compound	system	method	remark	length of the breaking Ir-C bond in the transition state [Å]	absolute value of the transition-state imaginary frequency, frozen slab [cm^-1]	q$_{ads}$(TS), net Bader charge [e]	ZPE(TS) − ZPE(reactant state) [eV]
reaction IrCp(CO)2* → Ir(CO)2* + (Cp)* on Ir(111) precovered with 5.0 O per nm²	supercell area of 1.61 nm²	rev-vdW-DF2	DFT didn't follow the whole path	2.39	82	-0.07	-0.04